cobalt (Fm-3m), kink in the close-packed A ledge with a square microfacet on the (111) surface plane, non-reconstructed (659) vicinal model, 8.6 Å between kinks, 8.1 Å terraces | r²SCAN+rVV10 on rescaled PBEsol geometries (remark: this method missed its lab check) | kink energy: 203 meV | mean thermal kink spacing x_0 (independent-kink estimate, 25 °C): 330 nm | mean thermal kink spacing x_0 (independent-kink estimate, 200 °C): 18 nm | mean thermal kink spacing x_0 (independent-kink estimate, 400 °C): 4.3 nm